According to LAK on r2SCAN geometries, an H atom (of a hydroxyl; nearest O at 0.975 and 2.16 Å; its O has Ga at 1.93 Å (which has 4 O), Zn at 2.18 Å (4 O)) at interstitial H (charge +1; as a hydroxyl; nearest metals Ga at 2.4 Å, Zn at 2.5 Å, Zn at 2.7 Å, Zn at 2.7 Å and Zn at 3.2 Å) in underdense amorphous InGaZnO4 of density 4.75 g/cm³ (remark: such values missed their lab check, which had only other elements; a learned potential made the glass) has a ²H quadrupole coupling constant C_Q of 0.269 MHz and an EFG asymmetry parameter η of 0.05.

According to rev-vdW-DF2, dissociation of adsorbed NiI2 into NiI* and I* on Si-terminated NiSi2(111) has a r(Ni···I) of the scissile bond in the transition structure of 3.33 Å, a magnitude of the TS imaginary frequency with the slab atoms held fixed of 79 cm-1, a transition-state net Bader charge of the adsorbate of -0.74 e and a ZPE correction to Ea,fwd of -0.01 eV.

At the r2SCAN meta-GGA level, interstitial Cl in TaC (Fm-3m) (Cl takes a site of C and pushes that atom out, under 1 bar of Cl2, if no compound forms) (remark: not checked against measurements; the small cell strains the interstitial, raising its energy) shows a log₁₀ ceq (dissolved Cl atoms per host atom, T = 100 °C) of -114.0, a log₁₀ ceq (dissolved Cl atoms per host atom, T = 400 °C) of -65.0 and a log₁₀ ceq (dissolved Cl atoms per host atom, T = 800 °C) of -42.2.

At the RPBE//rev-vdW-DF2 level, Al(CH3CH(CH2)CH3)3F(ads) on RuAl(100) (Al termination) (remark: the same calculation in rev-vdW-DF2 missed its lab check) shows an E_f (vs. Al(s), CH4(g), HF(g), H2(g)) of 7.45 eV.

At the TASK level, a complex of one oxygen vacancy and added NH near the boundary between an amorphous SiO2 film and the underlying amorphous InGaZnO4 (atomistic model 2) (0.5 Å into the amorphous InGaZnO4 from interface 1) (remark: one site in one model; one charge is only metastable; the passivant doesn't stay bonded at the defect; includes a wider rearrangement of the stack; an unsure charge correction; the same calculation in HSE06 missed its lab check) shows an Et − Ev (+4/+3), a-InGaZnO4 of -1.04 eV.

At the RPBE level, B2H6 on pristine TiN(111) with an outermost Ti layer (coverage 1.08 per nm², reacted: split into 2 × BH2 (on Ti) and 2 × H (on Ti), 4 B-H bonds opened) (remark: the same calculation in r2SCAN+rVV10 missed its lab check; may include a change of the slab's magnetic state; the slab's magnetism is unchecked) shows an energy of reactive adsorption from the gas phase, negative for exothermic adsorption of -4.41 eV.

According to r2SCAN+rVV10, Nb-doped m-ZrO2 (space group P21/c), 12.5% Nb and 3.12% charge-compensating vacancies on the cation sites (stress-free, one quasi-random Zr27Nb4O64 cell) has a mean static dielectric constant at fixed strain of 21.0, a smallest principal component of the clamped static dielectric tensor of 17.1, an intermediate principal clamped static permittivity ε^S of 22.0 and a largest principal static dielectric constant at fixed strain of 23.8.

At the optB88-vdW on rev-vdW-DF2 geometries level, an ordered monolayer of the alkyne C10H18 (R-C≡CH → RCC* + ½ H2, R = octyl) on bare Cu(100) surface (4.51 molecules per nm², 2 per cell) (remark: this kind of calculation missed its lab check; such changes were mostly too negative; noisy by about 0.05 eV) shows a work-function modification Δϕ due to the coating of -1.70 eV.